When hexagonal intermetallic Ba2Sr3Zn7 in P-62m is calculated with DFT-r2SCAN, the Ba-site Vzz is 5.49 ×10²¹ V/m², the Ba-site field-gradient asymmetry parameter is 0.00, the Ba quadrupolar coupling magnitude is 31.3 MHz, the Ba NQR frequency ν_NQR (highest line) is 15.7 MHz, the Sr-site Vzz is -4.03 ×10²¹ V/m² and the Sr-site field-gradient asymmetry parameter is 0.63. We ran DFT-r2SCAN on monoclinic intermetallic Sr2CuIn3 in Cm and found that its elastic tensor component C11 is 66.3 GPa, its elastic tensor component C12 is 28.6 GPa, its elastic tensor component C13 is 22.4 GPa, its elastic tensor component C22 is 84.0 GPa, its elastic tensor component C23 is 32.1 GPa and its elastic tensor component C33 is 71.5 GPa. When Ba4OF6 in P63mc is calculated with DFT-HSE06, the computed band-gap energy is 5.27 eV. We ran r2SCAN+rVV10 on rhombohedral sodium cerium scandium selenide Na3CeSc3Se8 in R-3m and found that its Sc–Se nearest-neighbor distance is 2.72 angstrom, its Ce–Se nearest-neighbor distance is 2.84 angstrom and its Na–Se nearest-neighbor distance is 2.97 angstrom. We ran DFT-r2SCAN on tetragonal copper zinc titanium sulfide Cu2ZnTiS4 in I-42m and found that its band gap pressure coefficient is 13.9 meV/GPa, its computed volumetric deformation potential of the energy gap is -1.17 eV, its computed derivative of the smallest direct gap with respect to ln V is -1.46 eV and its hydrostatic bulk modulus is 84.3 GPa. We ran DFT-r2SCAN on hexagonal intermetallic Y3AgAl3Sn2 in P-62m and found that its hyperbolic window width is 0.00 eV and its absorptive part ε2 of the interband dielectric function averaged from 800 to 2500 nm is 28. We ran DFT-r2SCAN on triclinic Rb2Mg(H2P2O7)2·2H2O in P-1 and found that its ratio of bulk to shear moduli (K/G) is 1.82, its longitudinal sound velocity is 3.95 km/s, its vt is 2.22 km/s, its Debye-averaged speed of sound is 2.47 km/s, its ΘD is 322 K and its minimum lattice thermal conductivity κ_min is 0.89 W/(m·K). When monoclinic Rb2InHCl6 in Cm is calculated with r2SCAN+rVV10, the ΔHf is -1.66 eV per atom.